{"compound": "Cu substituting for Ni at the coincidence interface of NiAl(110) with Ta-terminated WC-type TaN(0001)", "system": "minimum-energy site, areal solute density 1/1.51 nm⁻², commensurate 13:20 surface cells, θ = 16.1°, ε(TaN) = 1.5%, -0.6%", "method": "r2SCAN", "remark": "an idealized interface, with no sites tried inside the TaN", "nearest Al neighbour distance from the Cu solute [Å]": 2.48, "nearest Ni neighbour distance from the Cu solute [Å]": 2.50, "nearest Ta neighbour distance from the Cu solute [Å]": 2.74, "atomic magnetic moment of the Cu solute, Hirshfeld partitioning [μ_B]": 0.00, "V_Vor(Cu solute) [Å³]": 13.3}
{"compound": "bilayer of GaSe-type GaInTe2 (Te-Ga-In-Te from the bottom) sliding from AbbA BaaB to AbbA CbbC stacking", "system": "stacking notation starts at the bottom, capitals mark anions", "method": "optB86b-vdW", "remark": "not checked against measurements; sensitive to the choice of valence shells", "interlayer binding energy (in AbbA CbbC stacking) [meV/Å²]": 18.63, "activation energy for sliding out of the AbbA CbbC stacking [meV per unit cell]": 26.07, "sliding barrier per area (out of AbbA CbbC stacking) [meV/Å²]": 1.713, "ΔE_slide out of AbbA BaaB stacking [meV per unit cell]": 19.52, "peak interlayer shear stress (out of AbbA CbbC stacking) [MPa]": 361}
{"compound": "decomposition of surface-bound Si2H6 to surface-bound SiH3SiH2 and H on Si-terminated PtSi(011) (b < a < c) bearing an Pt precoverage of 17.7 per nm²", "system": "cell cross-section 1.58 nm^2", "method": "rev-vdW-DF2", "remark": "this method missed its lab check on clean surfaces' barriers; a pose with a barely broken bond is lower; an adsorbed state may be short-lived; no saddle, as the path falls straight to the products; a reactant or product has no intact minimum", "maximum energy along the proposed path relative to the separately adsorbed products [eV]": 1.51}
{"compound": "non-crystalline In-Zn oxide of metal composition In:Zn = 1:1", "system": "Zn atom (bonded to 5 O at 2.04 to 2.18 Å), pristine, quenched model 5", "method": "r2SCAN", "remark": "such values missed their lab check; a learned potential made the glass", "⁶⁷Zn quadrupole coupling C_Q (eQV_zz/h) [MHz]": -10.4, "quadrupolar asymmetry parameter η_Q": 0.68}
{"compound": "AlN (0001) slab carrying 0.75 F per top Al", "system": "ligand transfer F* + BCl3 → Cl* + BFCl2, which hands Cl to a top Al atom (originally bonded to 3 N and 3 F), 1.33 nm^2 surface supercell", "method": "ωB97M-V//r²SCAN+rVV10", "remark": "r2SCAN+rVV10 missed its lab check on barriers; a higher saddle may lie on the way; a more strongly bound state lies off this path; the polar slab has an unscreened field", "overall activation barrier including product desorption (maximum energy increase from any state to a subsequent one) [eV]": 1.80}
{"compound": "gas-phase dissociation Co(MeCp)(chd)⁻ → Co(chd) + MeCp⁻", "system": "chd: 1,3-cyclohexadiene", "method": "ωB97M-V//ωB97X-D3(BJ)", "remark": "not checked against measurements; the double hybrid and the other functionals disagree; a ground state's spin is unsure", "dissociation energy D_0 [eV]": 2.65}
{"compound": "product complex (PC) for the ligand exchange HfH2Cl2(g) + SiH4(g) → HfH3Cl(g) + SiH3Cl(g)", "system": "singlet state", "method": "ωB97X-D3(BJ)", "r(Si–Cl) for the bond made in the reaction [Å]": 2.12, "silicon-chlorine bond order from Mayer analysis for the bond that the reaction forms": 0.94}
{"compound": "hydroxylated m-HfO2(-111) (2.3 terminal OH and 2.3 μ-OH per nm²)", "system": "band of the O-H stretch of hydrogen-bonded OH bonded to two Hf (the lower in wavenumber of 2 such; one mode per cell) at the reacting site after the step O-H* + Si2Cl6 → O-Si(SiCl3)Cl2* + HCl (SiCl3 = trichlorosilyl), supercell cross-section 1.3 nm²", "method": "rev-vdW-DF2", "remark": "the product may have lower forms", "d_avg of the bonds involved in the stretching mode [Å]": 1.005}